zinc-blende GeSi, Co dopant on a Si site (Co_{Si}) / r²SCAN / nearest-neighbor Co-Ge distance (charge state +1) 2.32 Å / Co dopant offset from the lattice site at q = +1 0.10 Å / nearest-neighbor Co-Ge distance (charge state 0) 2.30 Å / Co dopant offset from the lattice site at q = 0 0.01 Å / nearest-neighbor Co-Ge distance (charge state -1) 2.30 Å / Co dopant offset from the lattice site at q = -1 0.03 Å